CsKZrS3 in C2/c, Tb at the K position by r2SCAN+rVV10 with HSE06 band edges (remark: further charges may be stable; 4f levels left out) => ε(2+/+) − Ev 1.96 eV, Ec − ε(2+/+) 1.04 eV
CdSe in P6_3mc, Br at the Se position, Wyckoff 2b, x = 1/3, y = 2/3, z = 0.44, at the chemical potential limit most favourable to the defect by r2SCAN+rVV10 with HSE06 band edges => ΔEf(q = +1) with the Fermi energy at the VBM -1.01 eV, ΔEf(q = 0) with the Fermi energy at the VBM 0.53 eV
(0001) Sr3Ru(CN)3 surface in P6_3/m, outermost layer Sr3Ru(CN)3, subsurface Sr3Ru(CN)3 by r2SCAN => isotropic surface stress f (tensile positive) 0.5 N/m
(110) Ag2FeSnSe4 surface in Pmn2_1, outermost layer FeSe, subsurface Se by r2SCAN+rVV10 => calculated electronic band gap of the surface 0.25 eV